First-principles data

At the PET-MAD-S 1.6 (machine-learned potential) level, tetragonal Cu2 In1 Mg3 (P4/mmm) (under biaxial strain of -1.5% in the (001) plane) shows a volume of 17.4 Å³/atom.

At the PBEsol+D3(BJ) level, tetragonal Ag2 Pb1 S4 Zn1 (I-4) shows a volume of 22.7 Å³/atom.